{"compound": "Hg6S2Te3Se", "space_group": "P1", "method": "Stillinger-Weber (force field)", "bulk modulus K [GPa]": 50}